Computed values

Crystal  Space group  Functional  Result
MoCr22C6  Fm-3m  r2SCAN + SOC  magnetic anisotropy energy density 0.16 MJ/m³; magnetic anisotropy energy (MAE) 0.014 meV per magnetic atom
Y4Co4Ga  C2/m  r2SCAN + SOC  magnetic anisotropy energy density 0.35 MJ/m³; magnetic anisotropy energy (MAE) 0.095 meV per magnetic atom; anisotropy field Ba 3.9 T; dimensionless magnetic hardness (κ) 2.98; BH_max limit 10 kJ/m³
Mn₄Rh₈Ga₃Ge  R3̄m  r2SCAN + SOC  magnetic anisotropy energy density 0.030 MJ/m³; magnetic anisotropy energy (MAE) 0.010 meV per magnetic atom
Nb₆FeCu  I4/mmm  r2SCAN + SOC  magnetic anisotropy energy density 0.15 MJ/m³; magnetic anisotropy energy (MAE) 0.12 meV per magnetic atom